First-principles data

InAl2N3 (P3m1, trigonal), -1% uniaxial strain along [0001] by r2SCAN-L → volume per atom 12.0 Å^3/atom
CaHfSi2O7 (C2) by r²SCAN → crystal density 4.744 g cm⁻³, mean distance to the closest neighbouring atom 1.723 angstrom, cell parameter a 6.846 angstrom, unit-cell edge length b 8.626 angstrom, unit-cell edge length c 4.679 angstrom, β (conventional cell) 101.5 °
SrPbWMoO8 (I-4, tetragonal), on the lattice of BaSrWMoO8 by HSE → lowest zone-center optical phonon frequency (negative if imaginary) 16.85 1/cm
Mg4VO5 (I4/m, tetragonal) by GGA-PBEsol (remark: not the ground state) → volume per atom 9.4 Å^3/atom
CsRb2Br3 (P-3m1, trigonal) by HSE → lowest zone-center optical phonon frequency (negative if imaginary) 39.47 1/cm
In3Ga4P6As (R3m, rhombohedral), +3% biaxial strain in the (0001) plane by r2SCAN+D3(BJ) → strain energy 20.08 meV per atom, mean biaxial stress (tension positive) 4.516 GPa
BeZn3SeTe3 (R3m, rhombohedral) by GGA-PBEsol → ΔHf -0.40 eV/atom
MnAl (Cmcm, orthorhombic) by PET-OMat-S (machine-learned potential) (remark: without LO-TO splitting) → highest optical phonon frequency at Γ 409 1/cm
Mg2BiAsO6 (Cmcm, orthorhombic) by r2SCAN+D4 → volume per atom 12.9 Å^3/atom
HfWGa4 (F-43m, cubic) by LDA → ΔHf 0.01 eV/atom
Ca3MgCu2 (P4/mmm), -1% biaxial strain in the (100) plane by HSE → calculated band gap 0.00 eV
AgCoSeS (Cm) by r2SCAN+rVV10 (remark: doubtful: the cell and its end members may not have kept one structure) → formation energy referenced to the R-3m phases of AgCoS2 and AgCoSe2 3.623 meV per atom
Rb2CuAgZn2Se4 (C2/m, monoclinic) by LDA → effective mass of electrons 0.22 m_0
In2Ga2PSb3 (P3m1, trigonal), -1.6% uniaxial strain along [0001] by r²SCAN (remark: without LO-TO splitting) → highest optical phonon frequency at Γ 318 1/cm
SnW4S3Se7 (P3m1) by rVV10 → volume per atom 21.6 Å^3/atom
SrMgGa3 (I-4m2), on the lattice of SrMgAl3 by r²SCAN → lowest zone-center optical phonon frequency (negative if imaginary) 85.21 1/cm
rock-salt NaBr by SCAN0 → calculated band gap 6.55 eV; vs experimental value: band gap 7.5 eV (NaCl structure)
FeRh2In (Fm-3m, cubic) by HSE → lowest zone-center optical phonon frequency (negative if imaginary) 185.3 1/cm
HgZn4SeTe4 (Cm, monoclinic) by GGA-PBEsol → directional harmonic mean hole mass ⟨1/mh*⟩⁻¹ 0.391 m_0
CsCu2BiCl6 (R-3), at 1.5 GPa by r²SCAN → calculated band gap 2.45 eV
β-W-type Nb3In by LDA (VWN) → D(E) averaged from about 0.4 eV below to about 0.4 eV above EF 1.368 states/eV per atom
Au2ZnSiS2Se2 (C2) by DD-RSH-CAM → calculated band gap 1.72 eV
HfSn2PtS8 (C2/m, monoclinic) by PET-OMAD-S (machine-learned potential) (remark: without LO-TO splitting) → highest optical phonon frequency at Γ 329 1/cm
Ba2TiGeO6 (Fm-3m) by GGA-PBEsol → static dielectric constant κ 52.1
Sr2IrRuFe2Ge4 (C222) by HSE (remark: doubtful) → volume per atom 18.8 Å^3/atom
MgInAlTe4 (I-4, tetragonal) by GGA-PBEsol → incompressibility 27 GPa
PbGe8Si3 (P3m1, trigonal), at 1 GPa by GFN1-xTB (tight binding) (remark: without LO-TO splitting) → highest optical phonon frequency at Γ 383 1/cm
TaPd3 (I4/mmm), on the lattice of TaNi3 by LDA → D(E) averaged from about 0.2 eV below to about 0.2 eV above EF 0.289 states/eV per atom, avg. Fermi velocity vF 6.289 10⁵ m/s
NiO (Cmcm, orthorhombic) by GGA-PBEsol → calculated band gap 0.00 eV; vs experimental value: NiO (rock salt, Fm-3m): band gap 3.7 eV
FrRbK2OCl2 (I4mm) by r²SCAN (remark: without LO-TO splitting) → highest optical phonon frequency at Γ 277 1/cm
WTiMoS6 (P3m1, trigonal) by r2SCAN+D3(BJ) → ΔHf -1.15 eV/atom
K2PtTe2 (Immm, orthorhombic) by r²SCAN → crystal density 5.366 g cm⁻³, mean distance to the closest neighbouring atom 2.997 angstrom, cell parameter a 3.986 angstrom, unit-cell edge length b 7.949 angstrom, unit-cell edge length c 10.32 angstrom, mean Te-site bond distance (CN = 2) 2.656 angstrom